Calculated properties

amorphous SiO2 with one OH group per six Si atoms (Si36O75H6 model), reaction Si-O + HCl → Si-Cl + H-O of one molecule with one Si-O bond, single reaction site picked for a low TS: breaking bond 1.61 Å, first shell of attacked Si 4 O, first shell of leaving O 2 Si, angle at leaving atom 140° | r²SCAN+rVV10 (remark: the glass is a bond-switching model) | zero-point contribution to the precursor-state energy (referenced to the gas-phase molecule and pristine glass) 0.04 eV | ΔE_ZPE for the reaction (starting from the free gas and the empty glass) 0.13 eV